N dangling bond (backed by two Si) with added F near the interface of nitrided SiO2 on Si(001), 2.0 Å into the amorphous SiO2 from interface 2 | r2SCAN (remark: one site in one model; the site was built around H, so may be tight; a lower structure may be missing; not checked against measurements) | binding energy (positive if bound) relative to interstitial F 5.5 Å into the amorphous SiO2 (Fermi level at the VBM of Si) -0.64 eV | binding energy (positive if bound) relative to interstitial F 5.5 Å into the amorphous SiO2 (Fermi level at mid-gap of Si) -1.40 eV | binding energy (positive if bound) relative to interstitial F 5.5 Å into the amorphous SiO2 (Fermi level at the CBM of Si) -2.16 eV